Computed values

HSE06 hybrid DFT run on MgSn5Te6 [C2/m], (010) surface, ending in Sn2Te2 over MgSnTe2, from the bulk band edges finished: CBM depth below vacuum = 4.12 eV
HSE06 hybrid DFT run on BGSe (BaGa4Se7) [Pc, #7], (010) slab, top layer a half-occupied layer of Se, then BaGaSe, from the bulk band edges finished: CBM depth below vacuum = 3.84 eV